Calculated properties

* SiH3Cl* → SiH3* + Cl* on O-precovered, Si-terminated tetragonal MoSi2(112) (12.1 O/nm²), 1.24 nm² cell: r2SCAN+rVV10//rev-vdW-DF2 (remark: the same calculation in rev-vdW-DF2 missed its lab check on clean surfaces' barriers; the surface itself rearranges; the layer has a lower arrangement that the search missed; may include a further rebuilding of the surface) activation energy (Ea) relative to the adsorbed reactant state 1.34 eV, reverse Ea relative to isolated adsorbed products 1.52 eV
* SiOCH model surface of methylated a-SiO2 (2.8 Si-CH3/nm², 1.4 OH/nm²), reaction [C2H3O2]* + Ru(dmpd)2 → dmpd* + [C2H3O2]Ru(dmpd) (Ru(dmpd)2 = bis(2,4-dimethylpentadienyl)ruthenium) at a full inhibitor layer of acetic acid (bound by AcOH + OH* → C2H3O2* + H2O; 0.7 per nm²), 1.45 nm² cell: ωB97M-V//r2SCAN+rVV10 (remark: not checked against measurements; a higher saddle may lie on the way; a spectator ligand has slipped on or left its metal; from a constrained structure, not a true saddle; one patch of a glass that a learned potential made; the slab may have a lower form) apparent barrier (transition state vs. separated reactants) 3.18 eV, activation energy Ea referenced to the adsorbed state 3.89 eV
* amorphous In-Ga-Zn oxide (In:Ga:Zn = 1:1:2), O atom (bonded to 1 In, 1 Ga and 1 Zn; 2.61 Å from the defect) at interstitial H (charge -1; as a hydroxyl; nearest metals Ga at 2.4 Å, In at 2.6 Å, Zn at 2.9 Å, Ga at 3.1 Å and Ga at 3.3 Å): LAK on r2SCAN geometries (remark: such values missed their lab check; a learned potential made the glass; metals trap two of the electrons, and in HSE06 such forms are almost never as stable as charge +1; includes a lasting rearrangement of the glass; the sign means little, as η is near 1) nuclear quadrupole coupling constant C_Q of ¹⁷O 4.19 MHz
* cation-codoped polar orthorhombic Hf0.5Zr0.5O2 containing Ba (6.25% of cation sites) and Ta (12.5% of cation sites), stress-free, one quasi-random Hf13Zr13Ta4Ba2O64 cell: r2SCAN+rVV10 effective coordination of Ba atoms 6.8, average first-shell bond length of Ba 2.508 Å, effective coordination of O atoms 3.2, average first-shell bond length of O 2.124 Å
* bare Co(0001), O atom (bonded to C, and to 2 Co of the surface) of intact adsorbed acetic acid, coverage 1.19 per nm²: PBEsol ΔSCF on r2SCAN+rVV10 geometries binding energy Eb of the oxygen 1s level with respect to the Fermi energy after calibration to one experimental line 532.80 eV
* a-Al2O3 slab with 7.2 surface OH per nm², reaction [C4H9O3P]H* + MoF6 → [C4H9O3P]MoF5* + HF at a full inhibitor layer of butylphosphonic acid (bound by BuPO3H2 + OH* → PC4H10O3* + H2O; 5.4 per nm²), 1.11 nm² cell: rev-vdW-DF2//r2SCAN+rVV10 (remark: not checked against measurements; one patch of a glass that a learned potential made; the reference layer relaxed to a lower form; the slab has a lower form) apparent barrier (transition state vs. separated reactants) 1.30 eV, activation energy Ea referenced to the adsorbed state 1.60 eV, energy of the adsorbed products relative to the separated reactants 0.69 eV, reaction energy to the fully separated products, referenced to the separated reactants 0.62 eV
* a-HfO2 slab with 6.7 surface OH per nm², reaction OH* + Hhfac → hfac* + H2O (Hhfac = hexafluoroacetylacetone (enol)), 1.19 nm² cell, gas at 10 Pa: transition-state theory on ωB97M-V//r2SCAN+rVV10 (remark: r2SCAN+rVV10 missed its lab check on sticking probabilities; one patch of a glass that a learned potential made; other bonds change too; with estimated vibrations) log10(k_rev/s⁻¹) at 250 °C 5.8
* hexagonal TaSi2 [P6_222, hexagonal], silver diffusing by the vacancy mechanism, on Si's site, paired with a vacancy of Si: r2SCAN (remark: not checked against measurements; activation energies built on it missed their lab check) migration energy along [001] 1.01 eV, upper bound on the 3D migration barrier 1.17 eV, energy of the highest solute–vacancy exchange transition state above the lowest-energy solute–vacancy pair 0.68 eV
* Ir [Fm-3m], Fe on Ir's site at the top of the slip by 1/6[11-2] on (111): r2SCAN μ(Fe) at the nearest site to the fault plane 3.16 Bohr magnetons, magnetic moment of the iron atom at a site remote from the fault plane 3.16 Bohr magnetons
* the product complex of the gas-phase ligand exchange AlCl3 + AlI3 → AlCl2I + AlClI2, singlet: PBE0-D3(BJ)//ωB97X-D3(BJ) (remark: not checked against measurements) 298 K enthalpy referenced to the isolated reactants -125.1 kJ/mol
* amorphous InGaZnO4 containing an O_i defect, at a site where it rests at charge 0 as a peroxide ion, with O bonded to Ga at 1.99 Å, Zn at 2.06 Å, In at 2.30 Å, and O bonded to Zn at 1.99 Å, Zn at 2.20 Å: HISS (remark: a learned potential made the glass; not checked against measurements, and a related check on crystals missed; a single hole may be bound too weakly; one site in one model) effective U parameter (correlation energy) -1.04 eV
* hydrogen-terminated silicon (111) with one Si-H bond per top-layer atom, etch step (*Si)SiH2Cl + HCl(g) → *SiH + SiH2Cl2(g) (HCl breaking the last Si-Si back bond), 1.15 nm² cell: transition-state theory on RPBE//r2SCAN+rVV10 (remark: r2SCAN+rVV10 missed its lab check on barriers) log10 of the rate of passage through the TS in s⁻¹ per free site from the gas-phase reactant at 1 Torr and 25 °C -26.1, log10 of the rate of passage through the TS in s⁻¹ per free site from the gas-phase reactant at 1 Torr and 250 °C -13.9, log10 of the rate of passage through the TS in s⁻¹ per free site from the gas-phase reactant at 1 Torr and 600 °C -7.3